Calculated properties

Calculations on a substitutional sodium impurity at the aluminum site in wurtzite AlN (charge +2, spin 1, about C3v symmetry, nucleus: N with 4 Al at 1.86 to 1.90 Å, 2.86 Å from the atom with the most spin, mean of 6 alike) with PBEsol on HSE06 geometries (remark: the ground state is unsure; may be spin-contaminated) yield an isotropic ¹⁴N hyperfine coupling a of 1.01 MHz, an axial ¹⁴N hyperfine coupling b (A∥ = a + 2b) of 1.68 MHz, a quadrupole coupling eQVzz/h of ¹⁴N of 0.19 MHz and a net spin on the atom (in its Voronoi cell) of 0.064 electrons.